Calculated properties

solid Ga(C4H10NO)(tBu)2 (C4H10NO has SMILES CNCCC[O-]), molecular crystal, space group Pbcn, 8 formula units per primitive cell by rev-vdW-DF2 => mass density 1.248 g cm⁻³, shortest of the three unit-cell edge lengths 9.892 angstrom, second-largest lattice constant 15.385 angstrom, length of the longest crystallographic axis 19.025 angstrom
Mg-substituted m-phase Hf₀.₇₅Zr₀.₂₅O₂ (P21/c) with a Mg cation fraction of 3.12% and a compensating O-vacancy fraction of 1.56%, zero stress, one Hf₂₃Zr₈MgO₆₃ special quasirandom structure (SQS) by r2SCAN+rVV10 => ρ 8.839 g cm⁻³, effective frequency of the polar phonons 348 1/cm
Ru (P63/mmc), randomly placed F atoms on Ru sites, 3.1 per 100 lattice sites by DFT-PBEsol (remark: many defects may have changed form on relaxing) => mass density 12.4 g cm⁻³, relative volume difference from the pristine crystal with the same number of sites (uncertain by 0.5 percentage points or more) -0.1 %
solid Ti2(C7H12N3)4(NtBu)2 (C7H12N3 has SMILES C1CN=C2[N-]CCCN2C1), molecular solid, Pbca (No. 61), 4 formula units per unit cell by rev-vdW-DF2 => mass density 1.313 g cm⁻³, shortest of the three unit-cell edge lengths 10.647 angstrom, second-largest lattice constant 15.055 angstrom, length of the longest crystallographic axis 24.948 angstrom
copper dialuminide (I4/mcm), randomly placed Ar atoms on Al sites, 6.2 defects per 100 lattice sites, i.e. 9% of the Al sublattice by DFT-PBEsol (remark: the lattice partly rebuilt itself on relaxing; a cell changed shape, which a film might not allow; not fully relaxed) => mass density 4.23 g cm⁻³, relative volume difference from the pristine crystal with the same number of sites (uncertain by 0.5 percentage points or more) 8.4 %
solid Li4Na4(OtBu)8, molecular crystal, space group P21, 4 formula units per primitive cell by rev-vdW-DF2 => mass density 1.067 g cm⁻³, lattice parameter (unique axis) 11.872 angstrom
polar orthorhombic (Pca21) ZrO2 with Si on 3.12% of the cation sites and Ce on 3.12% of the cation sites, stress-free, one quasi-random Zr30SiCeO64 cell by r2SCAN+rVV10 => ρ 5.996 g cm⁻³, effective frequency of the polar phonons 284 1/cm
solid C6H18AsCl2NSi2 (SMILES C[Si](C)(C)N([As](Cl)Cl)[Si](C)(C)C), molecular solid crystallizing in P1̄, primitive cell containing 2 formula units by rev-vdW-DF2 => mass density 1.487 g cm⁻³, lowest optical phonon frequency at Γ 29 1/cm